a single Cr adatom on W(100); r2SCAN+rVV10 (remark: functionals disagree on its spin; the slab's magnetism may be an artefact); nearest-neighbor W distance at the saddle point of the minimum-barrier hop: 2.66 Å; transition-state height above the clean surface's topmost atom, for the lowest-barrier hop: 1.98 Å; Bader charge at the saddle point for the most favorable hop: 0.27 e; absolute value of the Hirshfeld-projected spin moment on the adatom, easiest-hop TS: 4.33 μB